Task: estimate the HSE06 ΔSCF on r2SCAN geometries result for a complex of a vanadium dopant on a Si site and a C self-interstitial in 4H-SiC (P6_3mc) (4H polytype, charge -1, on the Si site with 4 C at 1.88 to 1.89 Å and the C site with 4 Si at 1.89 Å, atom: V with 5 C at 1.63 to 2.47 Å, part of the defect) (remark: such values missed their lab check, which had only other elements).
Answer: V 2p core-level binding-energy shift relative to vanadium (V) on the Si site at charge +1 -3.86 eV

Q: What does r2SCAN ΔSCF give for a Ga atom (neighbours O at 1.84, 1.89, 1.91 and 2.24 Å; H at 1.66 Å; nearest metal Ga at 2.98 Å; 1.66 Å from the defect) at an O vacancy holding one H (charge +1; as H on metal; the missing O was bonded to 2 In and 1 Ga; nearest metals Ga at 1.7 Å, In at 2.2 Å, In at 2.3 Å, In at 3.6 Å and In at 3.7 Å) in amorphous In-Ga oxide (In:Ga = 1:1) (remark: not checked against measurements; a learned potential made the glass; without the cell's charged background, about 0.2 eV higher per unit of positive charge)?
A: The Ga 2p BE shift vs. mean Ga BE of the defect-free film is 0.04 eV.

Task: estimate the HSE06 at r2SCAN's lattice result for a complex of a Ti dopant on a Mg site and a H interstitial in MgO (Fm-3m) (charge 0, C3v symmetry, local vibrational mode: the 2nd highest of 2, 2-fold degenerate).
Answer: harm. freq. 1571 cm-1

Q: What does r2SCAN+rVV10//rev-vdW-DF2 give for the reaction SiH4* → SiH3* + H* on Si-terminated CoSi2(111) precovered with 5.4 Co per nm² (1.12 nm² cell) (remark: the same calculation in rev-vdW-DF2 missed its lab check on clean surfaces' barriers; may include the slab's own magnetism; no saddle was found on the path; the top lies below the separated reactants or products)?
A: The energy at the proposed path's maximum minus that of the non-interacting adsorbed products is 1.23 eV and the maximum energy along the proposed reaction path, relative to the gas-phase reactant is -1.74 eV.